DFT results

Formula & Case & Theory & Remark & Result \\
\hline
GeH2(GeH3)–H + HF reaction in water (Ge–H cleavage, germanium cluster model) & 3 extra explicit H2O, [etchant] = 1 M, direct route, no adduct & DLPNO-CCSD(T)/CBS//B3LYP-D4 plus ωB97M-V/SMD solvation & this method missed its lab check & complexation free energy at 25 °C (reactant complex minus separated reactants) 31.4 kJ/mol; free energy barrier measured from the isolated reactants at 25 °C for forming Ge–F and breaking Ge–H with 4 H transfers 167.3 kJ/mol; G(product complex) − G(separated reactants) at 25 °C 17.3 kJ/mol \\
hydrolysis of the Ge-Ge bond in GeH(GeH3)(OH)-GeH3 (a cluster model of germanium) in aqueous solution & 3 additional explicit water molecules, pure water, direct pathway without an adduct & ωB97M-V/SMD//B3LYP-D4 & this method missed its lab check & complexation free energy at 25 °C (reactant complex minus separated reactants) 12.9 kJ/mol; ΔG(TS1) vs. separated reactants (Ge-O forms, Ge-Ge breaks, 25 °C) 141.8 kJ/mol; G_rel of the intermediate after bond scission and attachment of a new group to the center (25 °C, reference: separated reactants) 128.4 kJ/mol; G(product complex) − G(separated reactants) at 25 °C 10.6 kJ/mol \\
aqueous Ti(OH)3-OTi(OH)3 + HCl reaction (Ti–O cleavage, TiO2 cluster model) & route starting with metal binding of the new group, in 1 M pre-associated etchant with 3 extra explicit solvent waters & r2SCAN-D4/SMD//B3LYP-D4 & this method missed its lab check; includes the metal's uptake of water; the metal may hold too few waters; forms with a further bridge, which can be much lower, were left out & complexation free energy at 25 °C (reactant complex minus separated reactants) -23.2 kJ/mol; Gibbs free energy of the first transition state (Ti-Cl bond formation) relative to the separated reactants at 25 °C -8.0 kJ/mol; free energy of intermediate 1 (bond not yet cleaved, new ligand other than water bound to the metal) at 25 °C with respect to the separated reactants -17.8 kJ/mol; Gibbs free energy change from the isolated reactants to the second transition state (hydrogen transfer) at 25 °C 16.9 kJ/mol; relative Gibbs energy ΔG of INT2 (bond uncleaved, incoming non-water group bound to the metal, 25 °C, separated reactants as zero) 9.7 kJ/mol; relative Gibbs energy of TS3 (Ti-O scission, 25 °C, separated reactants = 0) 29.6 kJ/mol \\
Ge–Si oxidation by H2O2(aq) in SiGe modeled as the GeH(GeH3)(SiH3)-SiH3 cluster & explicit solvation by 3 extra waters, 1 molar etchant, oxidation in more than one elementary step & ωB97M-V/C-PCM//B3LYP-D4 & this method missed its lab check & complexation free energy at 25 °C (reactant complex minus separated reactants) 42.1 kJ/mol; ΔG(intermediate) vs. separated reactants (bond broken, site left vacant, 25 °C) 110.2 kJ/mol; Gibbs energy of the second transition state relative to the separated reactants (Ge-O forms and O-O breaks, 25 °C) 131.0 kJ/mol; G(product complex) − G(separated reactants) at 25 °C -375.5 kJ/mol \\
Ga(OH)2(H2O)-NHGa(OH)2(H2O) + 2 HF reaction (aqueous, Ga-N cleavage, GaN cluster model) & route starting with metal binding of the new group, in 1 M pre-associated etchant with 3 extra explicit solvent waters & LC-ωPBE-D3(BJ)/SMD//B3LYP-D4 & this method missed its lab check; includes the metal's uptake of water; the metal may hold too few waters; forms with a further bridge, which can be much lower, were left out & complexation free energy at 25 °C (reactant complex minus separated reactants) -21.3 kJ/mol; ΔG_TS1 referenced to the separate reactants (Ga–F bond making and H transfer, T = 25 °C) -6.8 kJ/mol; free energy of intermediate 1 (bond not yet cleaved, new ligand other than water bound to the metal) at 25 °C with respect to the separated reactants -36.6 kJ/mol; ΔG‡(TS2) with respect to the separated reactants for Ga–F bond formation at 25 °C -1.5 kJ/mol; relative Gibbs energy ΔG of INT2 (bond uncleaved, incoming non-water group bound to the metal, 25 °C, separated reactants as zero) -49.3 kJ/mol; G(product complex) − G(separated reactants) at 25 °C -64.1 kJ/mol \\
Ge–Ge bond scission by HF2⁻ in water for the germanium model cluster Ge(GeH3)F2–GeH3 & 1 M etchant, 3 more waters treated explicitly, associative channel & PBE0-D3(BJ)/SMD//B3LYP-D4 & this method missed its lab check & complexation free energy at 25 °C (reactant complex minus separated reactants) 25.2 kJ/mol; free-energy difference at 25 °C (first intermediate, an adduct, minus separated reactants) 22.1 kJ/mol; Gibbs free energy change at 25 °C from the separated reactants to the second intermediate, with the bond broken and a new group bonded to the central atom 120.6 kJ/mol; G_rel of the 3rd TS (2 H transfers, T = 25 °C, separated reactants as reference) 120.7 kJ/mol; G(product complex) − G(separated reactants) at 25 °C 12.0 kJ/mol \\
aqueous cleavage of the Si-Si bond of Si(SiH3)(CH3)(OH)-SiH3 (a cluster model of silicon with carbon) by HF & 1 M etchant, 3 more waters treated explicitly, associative channel & ωB97M-V/SMD//B3LYP-D4 & this method missed its lab check & complexation free energy at 25 °C (reactant complex minus separated reactants) 20.2 kJ/mol; Gibbs free energy of the first transition state (Si-F bond formation and 2 H transfers) relative to the separated reactants at 25 °C 75.2 kJ/mol; G_rel of the intermediate (adduct, 25 °C, separated reactants as reference) 68.1 kJ/mol; second transition-state free energy at 25 °C for silicon–silicon bond cleavage with 2 hydrogen transfers, referenced to infinitely separated reactants 83.5 kJ/mol; G(product complex) − G(separated reactants) at 25 °C -104.5 kJ/mol \\
removal of residual Cl from SiO2 via Si–Cl cleavage by OH⁻(aq) in the cluster model Si(OSiH3)2(OH)-Cl & 3 extra explicit H2O, [etchant] = 1 M, direct route, no adduct & LC-ωPBE-D3(BJ)/SMD//B3LYP-D4 & this method missed its lab check & complexation free energy at 25 °C (reactant complex minus separated reactants) -27.0 kJ/mol; G_rel of the TS (Si–O formation + Si–Cl scission + 3 H transfers, 25 °C, zero at isolated reactants) 25.9 kJ/mol; G(product complex) − G(separated reactants) at 25 °C -104.8 kJ/mol \\
aqueous cleavage of the Ge-O bond of Ge(OH)3-OSi(OH)3 (a cluster model of SiGe's oxide) by H2O2 (keeping its O-O bond) & 1 M etchant, 3 more waters treated explicitly, associative channel & ωB97M-V/SMD//B3LYP-D4 & this method missed its lab check & complexation free energy at 25 °C (reactant complex minus separated reactants) 11.6 kJ/mol; ΔG_TS1 referenced to the separate reactants (Ge–O bond making and H transfer, T = 25 °C) 50.3 kJ/mol; free-energy difference at 25 °C (first intermediate, an adduct, minus separated reactants) 48.5 kJ/mol; Gibbs free energy change from the isolated reactants to the second transition state (hydrogen transfer) at 25 °C 49.4 kJ/mol; G(INT2, adduct) − G(separated reactants) at 25 °C 45.4 kJ/mol; relative Gibbs energy of TS3 (Ge-O scission, 25 °C, separated reactants = 0) 50.9 kJ/mol \\
Al–N bond cleavage in Al(OH)2(H2O)-NHAl(OH)2(H2O) (a cluster model of AlN) by H2PO4⁻ in aqueous solution & with 3 extra explicit water molecules and 1 M etchant, route where the new group first attaches to the metal & PBE0-D3(BJ)/SMD//B3LYP-D4 & this method missed its lab check; includes the metal's uptake of water; the metal may hold too few waters; forms with a further bridge, which can be much lower, were left out & complexation free energy at 25 °C (reactant complex minus separated reactants) -30.9 kJ/mol; Gibbs free energy of the first transition state (Al-O bond formation) relative to the separated reactants at 25 °C 0.7 kJ/mol; intermediate free energy referenced to the free reactants (bond not yet broken, entering group other than water bonded to the metal, 25 °C) -43.6 kJ/mol; G(TS2) − G(separated reactants) for the Al–N bond-breaking step at 25 °C -0.2 kJ/mol; G(product complex) − G(separated reactants) at 25 °C -84.0 kJ/mol \\
aqueous reaction Si(NH2)2(OH)-NHSiH3 + OH⁻ (Si–N scission, SiN_x cluster model) & 1 M etchant, 3 more waters treated explicitly, associative channel & DLPNO-CCSD(T)/CBS//B3LYP-D4 plus ωB97M-V/SMD solvation & this method missed its lab check & complexation free energy at 25 °C (reactant complex minus separated reactants) -4.9 kJ/mol; Gibbs free energy of the first transition state (Si-O bond formation) relative to the separated reactants at 25 °C 55.4 kJ/mol; free-energy difference at 25 °C (first intermediate, an adduct, minus separated reactants) 22.8 kJ/mol; Gibbs free energy change from the isolated reactants to the second transition state (hydrogen transfer) at 25 °C 59.1 kJ/mol; G(INT2, adduct) − G(separated reactants) at 25 °C 56.0 kJ/mol; G(product complex) − G(separated reactants) at 25 °C -21.3 kJ/mol \\
wet-etch step in which aqueous OH⁻ and N(CH3)4⁺ together break the Si-O bond of the SiO2 model Si(OH)3-OSi(OH)3 & 3 extra explicit H2O, [preassociated etchant] = 1 M, associative mechanism & LC-ωPBE-D3(BJ)/SMD//B3LYP-D4 & this method missed its lab check & complexation free energy at 25 °C (reactant complex minus separated reactants) -33.3 kJ/mol; Gibbs free energy of the first transition state (Si-O bond formation and 2 H transfers) relative to the separated reactants at 25 °C 22.4 kJ/mol; G_rel of the intermediate (adduct, 25 °C, separated reactants as reference) -7.5 kJ/mol; G(TS2) − G(separated reactants) for the Si–O bond-breaking step at 25 °C 15.9 kJ/mol; G(product complex) − G(separated reactants) at 25 °C -15.7 kJ/mol \\
reaction in water in which HO2⁻ retains its O–O bond while cleaving the Ge–Si bond of a Ge(SiH3)(OH)2-SiH3 cluster used to model SiGe & 1 M etchant, 3 more waters treated explicitly, associative channel & LC-ωPBE-D3(BJ)/SMD//B3LYP-D4 & this method missed its lab check & complexation free energy at 25 °C (reactant complex minus separated reactants) 8.6 kJ/mol; G_rel of the intermediate (adduct, 25 °C, separated reactants as reference) 20.5 kJ/mol; G(TS2) − G(separated reactants) for Ge–Si bond breaking with H transfer at 25 °C 101.4 kJ/mol; G(product complex) − G(separated reactants) at 25 °C -6.0 kJ/mol \\
aqueous cleavage of the Ge-N bond of Ge(OH)3-NHGeH3 (a cluster model of germanium oxynitride) by F⁻ & 1 M etchant, 3 more waters treated explicitly, associative channel & r2SCAN-D4/SMD//B3LYP-D4 & this method missed its lab check & complexation free energy at 25 °C (reactant complex minus separated reactants) 10.8 kJ/mol; Gibbs free energy of the first transition state (Ge-F bond formation) relative to the separated reactants at 25 °C 24.4 kJ/mol; free-energy difference at 25 °C (first intermediate, an adduct, minus separated reactants) 8.3 kJ/mol; Gibbs free energy change from the isolated reactants to the second transition state (hydrogen transfer) at 25 °C 27.9 kJ/mol; G(INT2, adduct) − G(separated reactants) at 25 °C 27.6 kJ/mol; Gibbs free energy change for forming the third intermediate (adduct) from the isolated reactants at 25 °C 18.7 kJ/mol \\
breaking of the Si–C bond in Si(CH2SiH3)F2-CH2SiH3 (model cluster for SiC or SiCO) by aqueous HF & 1 M etchant, 3 more waters treated explicitly, associative channel & r2SCAN-D4/SMD//B3LYP-D4 & this method missed its lab check & complexation free energy at 25 °C (reactant complex minus separated reactants) 31.3 kJ/mol; ΔG_TS1 referenced to the separate reactants (Si–F bond making and H transfer, T = 25 °C) 39.8 kJ/mol; G_rel of the intermediate (adduct, 25 °C, separated reactants as reference) 38.5 kJ/mol; G(TS2) − ΣG(isolated reactants) for Si–C breaking with 2 H transfers at 25 °C 142.4 kJ/mol; G(product complex) − G(separated reactants) at 25 °C -52.5 kJ/mol \\
the aqueous cleavage of the Si-N bond of SiH2(NH2)-NHSiH3 (a cluster model of hydrogen-rich nitride or polysilazane) by water (helped by H3PO4) & 3 further explicit waters, etchant at 1 mol/L, associative path & LC-ωPBE-D3(BJ)/SMD//B3LYP-D4 & this method missed its lab check & complexation free energy at 25 °C (reactant complex minus separated reactants) 0.1 kJ/mol; Gibbs free energy of the first transition state (Si-O bond formation) relative to the separated reactants at 25 °C 7.0 kJ/mol; free-energy difference at 25 °C (first intermediate, an adduct, minus separated reactants) -34.6 kJ/mol; G(TS2, 2 H transfers) − G(separated reactants) at 25 °C -6.4 kJ/mol; G(INT2, adduct) − G(separated reactants) at 25 °C -45.6 kJ/mol; free-energy change at 25 °C on going from the isolated reactants to the third transition state (formation of the Si-O bond) -15.9 kJ/mol \\